Calculated properties

HSE06 with spin–orbit coupling run on Al0.8125Ga0.1875N/In0.25Al0.1875Ga0.5625N heterojunction (substrate: GaN(0001)) (remark: this method failed a lab check: barrier for holes) finished: hole barrier from the first layer into the second = -0.507 eV